First-principles data

formula, symmetry, system, functional, remark, result, measured
tetragonal AgIn3Sb2Te2, "P-4m2, #115", "+3% (001) biaxial strain, out-of-plane dimension fixed", DFT-PBEsol, without LO-TO splitting, highest phonon wavenumber at q = 0 (without LO–TO splitting) 164 cm^-1, -
hexagonal BN, "P-6m2, #187", -4.5% uniaxial deformation along [1-100], rVV10, -, total energy per atom referenced to zero strain 49.84 meV per atom; uniaxial stress (tension positive) -39.68 GPa, -
trigonal CsKAg2Te2, "P-3m1, #164", -, DFT-r2SCAN, doubtful, ε(0) 10, -
cubic CdPd2Cu, "Fm-3m, #225", -, AM05, -, min. optical phonon freq. at Γ (imag. as negative) 144.6 cm^-1, -
orthorhombic SrWO4, "Cmc21, #36", -, DFT-PBEsol, -, relative energy E_rel (reference: I41/a structure) 55.14 meV per atom, -
orthorhombic CuZnVO4, "Cmcm, #63", -, DFT-r2SCAN, doubtful, electron band mass 4.72 m_0, -
monoclinic RbCdSbBr2Cl4, "C2, #5", -, DFT-HSE06, -, computed band gap 4.1 eV, -
BaCu2Ga, C2/m, -, MACE-MPA-0 (machine-learned potential), -, average volume per atom 23 Å^3/atom, -
orthorhombic ordered Mn2Ga0.5Al0.5, "Cmmm, #65", -, DFT-HSE06, -, computed band gap 0.0 eV, -
rhombohedral GaAl3PSb3, "R3m, #160", -, PET-MAD-S 1.6 (machine-learned potential), without LO-TO splitting, highest phonon wavenumber at q = 0 (without LO–TO splitting) 419 cm^-1, -
Mg2CdZnTe4, P-4m2, "+3% biaxial strain in the (110) plane, other dimensions held", DFT-r2SCAN, -, "min. optical phonon freq. at Γ (imag. as negative) 36.69 cm^-1; relative permittivity εr (electronic contribution, averaged over directions) 6.205; mean long-wavelength refractive index 2.491", -
Cu8SF6, R-3, -, DFT-r2SCAN, without LO-TO splitting, highest phonon wavenumber at q = 0 (without LO–TO splitting) 431 cm^-1, -
β-TaNO, -, -, DD-r²SCANH, -, computed band gap 3.2 eV, band gap = 2.5 eV
ZnTe, -, +1% uniaxial deformation along [111], DFT-PBEsol, -, total energy per atom referenced to zero strain 0.691 meV per atom; uniaxial stress (tension positive) 0.796 GPa, -
tetragonal Rb3TlCl4, "I4/mmm, #139", -, BLYP, doubtful: it includes the strain energy of another functional's geometry, ΔHf -1.8 eV/atom, -
tetragonal ordered Ta0.5Nb0.5Al3, "P4/mmm, #123", -, DFT-PBEsol, without LO-TO splitting, highest phonon wavenumber at q = 0 (without LO–TO splitting) 346 cm^-1, -